First-principles data

SiO2 on biaxially strained Si0.75Ge0.25(001) (in-plane lattice constant of Si), Si dangling bond (backed by two Si and one Ge, a centre of the Pb family) near the interface, 0.9 Å into the Si0.75Ge0.25 from interface 1, total charge 0, reaction: Si-H + HF → Si-F + H2 by HSE06 + transition-state theory with a kT/h prefactor (remark: one path at one site in one model; the products have a lower arrangement; not checked against measurements) -> log10 of the zero-point-corrected reverse rate per second (at 125 °C) -11.6, log10 of the zero-point-corrected reverse rate per second (at 400 °C) -1.4